DFT results

| compound | symmetry | method | remark | result |
|---|---|---|---|---|
| Mg$_2$SnHg$_3$Se$_3$Te$_3$ | Cm, no. 8 | TASK | doubtful | hole conductivity effective mass (directional harmonic mean) 1.561 m_0 |
| Ca2CuO2Br | R-3m | MGGAC | - | hole conductivity effective mass (directional harmonic mean) 3.583 m_0 |
| BaHBrCl | Pm, no. 6 | GGA-PBEsol | doubtful | hole conductivity effective mass (directional harmonic mean) 1.026 m_0 |
| Ca$_4$Au$_2$AsP | P2/m, no. 10 | r²SCAN | doubtful: the gap is so narrow that the bands may be inverted | hole conductivity effective mass (directional harmonic mean) 0.406 m_0 |
| Mg$_2$GaBiO$_6$ | R3, no. 146 | r²SCAN | - | hole conductivity effective mass (directional harmonic mean) 1.948 m_0 |
| LaAlSb$_2$S$_6$ | R3m, no. 160 | DFT-LDA | - | hole conductivity effective mass (directional harmonic mean) 0.630 m_0 |
| MgZnGe$_2$P$_4$ | I-4, no. 82 | optPBE-vdW | - | hole conductivity effective mass (directional harmonic mean) 0.222 m_0 |
| GaAl$_2$B$_2$N$_5$ | Cm, no. 8 | r²SCAN | doubtful | hole conductivity effective mass (directional harmonic mean) 0.808 m_0 |
| MgHgSiGeAs$_4$ | I-4, no. 82 | AM05 | - | hole conductivity effective mass (directional harmonic mean) 0.074 m_0; ΔH$_{mix}$ relative to MgHgSi$_2$As$_4$ (I-4) and MgHgGe$_2$As$_4$ (I-4) -0.147 meV atom⁻¹ |
| Sn4GeS4Se6 | P3m1 | MGGAC | - | hole conductivity effective mass (directional harmonic mean) 0.652 m_0 |
| ordered In$_{0.2}$Ga$_{0.8}$Sb | I-4m2, no. 119 | r²SCAN | doubtful: the gap is so narrow that the bands may be inverted | hole conductivity effective mass (directional harmonic mean) 0.042 m_0 |
| Ag$_2$CdSiSSe$_3$ | Cm, no. 8 | TASK | doubtful | hole conductivity effective mass (directional harmonic mean) 0.807 m_0 |
| ordered Rb$_{0.5}$K$_{1.5}$S | P-4m2, no. 115 | GGA-PBEsol | - | hole conductivity effective mass (directional harmonic mean) 2.723 m_0; modulus of rigidity (Hill average) 9.17 GPa; Young's modulus (Voigt–Reuss–Hill average) 23.75 GPa; second-order elastic constant C$_{11}$ 31.27 GPa; second-order elastic constant C$_{12}$ 15.17 GPa |
| ZrHf2S2Se4 | P3m1 | mTASK | - | hole conductivity effective mass (directional harmonic mean) 0.330 m_0 |
| Li4SO3H4 | Pm | DFT-LDA | - | hole conductivity effective mass (directional harmonic mean) 1.129 m_0 |
| RaBaSe$_2$ | R-3m, no. 166 | optB88-vdW | - | hole conductivity effective mass (directional harmonic mean) 0.485 m_0 |
| K4NaLi3S2Se2 | Fmm2 | vdW-DF-cx | - | hole conductivity effective mass (directional harmonic mean) 1.216 m_0; ΔH$_{mix}$ relative to K$_2$Li$_2$SSe (P4mm) and K$_2$Na$_2$SSe (P4mm) 12.97 meV atom⁻¹ |
| NaMgBN2 | I-4m2 | r²SCAN | - | hole conductivity effective mass (directional harmonic mean) 1.446 m_0 |
| Sc$_2$InAl$_3$N$_6$ | P-3m1, no. 164 | GAM | - | hole conductivity effective mass (directional harmonic mean) 0.645 m_0; modulus of rigidity (Hill average) 114.9 GPa; Young's modulus (Voigt–Reuss–Hill average) 289.4 GPa; second-order elastic constant C$_{11}$ 388.9 GPa; second-order elastic constant C$_{12}$ 129.1 GPa |
| CaRhO6Br | P312 | rMGGAC | - | hole conductivity effective mass (directional harmonic mean) 1.804 m_0 |
| La2LuAlO6 | R-3 | r²SCAN | doubtful | hole conductivity effective mass (directional harmonic mean) 1.513 m_0 |
| Sr$_4$Sb$_3$AsH$_4$ | Cm, no. 8 | HSE | - | hole conductivity effective mass (directional harmonic mean) 0.243 m_0; ΔH$_{mix}$ relative to SrAsH (P21/m) and SrSbH (P21/m) 9.852 meV atom⁻¹ |
| BaLuO$_6$I | P312, no. 149 | r²SCAN | doubtful: two programs disagree under PBEsol | hole conductivity effective mass (directional harmonic mean) 7.347 m_0 |
| Al5Sb3As2 | Cm | GGA-PBEsol | - | hole conductivity effective mass (directional harmonic mean) 0.199 m_0 |